Formula	System	Functional	Remark	Result
amorphous In-Ga-Zn oxide (In:Ga:Zn = 2:1:3)	O atom (bonded to 1 In and 3 Zn; 3.34 Å from the defect) at an O vacancy (charge 0; the missing O was bonded to 2 In, 1 Ga and 1 Zn; nearest metals In at 1.7 Å, Zn at 1.9 Å, Ga at 2.1 Å, In at 2.7 Å and Zn at 3.7 Å)	LAK on r2SCAN geometries	such values missed their lab check; a learned potential made the glass	¹⁷O C_Q 1.52 MHz
Si2Cl6* → SiCl2SiCl3* + Cl* on the Ni-terminated (100) surface of δ-Ni2Si (b < a < c setting) with 1.9 CH2CHCH2/nm² preadsorbed	periodic surface cell of 1.05 square nanometres	rev-vdW-DF2	this method missed its lab check on clean surfaces' barriers; the saddle is mainly another motion than the bond's breaking	activation barrier relative to the adsorbed reactant 0.25 eV
a 6-layer stack of MoS2 in AbA BcB AbA BcB CaC AbA stacking	sites lettered from the bottom, anions in capitals	optB86b-vdW	not checked against measurements	valence-band maximum (VBM) vs. vacuum above the slab -5.588 eV; E_CBM w.r.t. the vacuum above the top surface -4.659 eV
Al(CH3CH(CH2)CH3)3Cl* → Al(CH3CH(CH2)CH3)2Cl* + CH3CH(CH2)CH3* on the Al-terminated Ni2Al3(10-11) surface	-	harmonic transition-state theory on r2SCAN+rVV10//rev-vdW-DF2	the same calculation in rev-vdW-DF2 missed its lab check on barriers; an earlier saddle may be higher	log10(k_f/s⁻¹) at 200 °C 7.3; log10(k_f/s⁻¹) at 300 °C 8.3; log10(k_f/s⁻¹) at 400 °C 9.1; base-10 logarithm of the per-site reverse rate constant in s⁻¹ at 300 °C and unit coverages -0.3